Measurements on CdSe (F-43m) find a density of 5.74 g/cm³ (zincblende, 300 K). Measurements on CdSe (P63mc) find a cohesive energy of 484 kJ/mol (heats of formation). According to r2SCAN+rVV10, cubic cadmium selenide in F-43m, No. 216 has a density of 5.60 g/cm³, an energy above competing phases of -376 meV/atom and a cohesive energy of 2.74 eV/atom.

At the r2SCAN+rVV10 level, LiInGe2O6 in Pbca shows a density of 5.05 g/cm³, an energy above competing phases of 34 meV/atom and a cohesive energy of 4.89 eV/atom.

At the r²SCAN level, Ho4PdZn3 in P4/mmm shows a density of 9.27 g/cm³, an energy above competing phases of 0 meV/atom and a states at Fermi level of 0.70 per eV per atom.

Experiment gives InSb (F-43m) a density of 5.78 g/cm³ (cubic) and a cohesive energy of 2.78 eV per atom (enthalpy of atomisation). At the r²SCAN level, zinc-blende indium antimonide in F-43m, No. 216 shows a density of 5.58 g/cm³, an energy above competing phases of -233 meV/atom, a cohesive energy of 2.72 eV/atom and a states at Fermi level of 0.00 per eV per atom.

At the r²SCAN level, La2WO6 in Pmn21, No. 31 shows a density of 6.82 g/cm³, an energy above competing phases of 7 meV/atom and a cohesive energy of 6.92 eV/atom.

According to r2SCAN+rVV10, Cd4TeSe3 in R3m has a density of 5.66 g/cm³, an energy above competing phases of 14 meV/atom and a cohesive energy of 2.65 eV/atom.

At the r2SCAN+rVV10 level, ZnGa4As4S in R3m, No. 160 shows a density of 5.11 g/cm³, an energy above competing phases of 24 meV/atom and a cohesive energy of 3.44 eV/atom.

At the r2SCAN+rVV10 level, LiSb4Te7 in P3m1, No. 156 shows a density of 6.25 g/cm³, an energy above competing phases of 78 meV/atom, a cohesive energy of 2.70 eV/atom and a states at Fermi level of 0.43 per eV per atom.

In the lab, BaMoO3 (Pm-3m) shows a density of 7.08 g/cm³ (cubic perovskite, theoretical density). At the GGA-PBEsol level, cubic BaMoO3 shows a density of 7.25 g/cm³, an energy above competing phases of -40 meV/atom and a states at Fermi level of 0.36 per eV per atom.

At the r²SCAN level, Sr3SbBO3 in P63/mmc shows a density of 4.35 g/cm³, an energy above competing phases of -56 meV/atom and a cohesive energy of 5.42 eV/atom.

According to r²SCAN, Hf4PdAg in P4/mmm has a density of 13.00 g/cm³, an energy above competing phases of 2 meV/atom, a cohesive energy of 5.76 eV/atom and a states at Fermi level of 0.59 per eV per atom.

According to r2SCAN+rVV10, SrBiSe2F in P21/m, No. 11 has a density of 6.30 g/cm³, an energy above competing phases of 7 meV/atom and a cohesive energy of 4.13 eV/atom.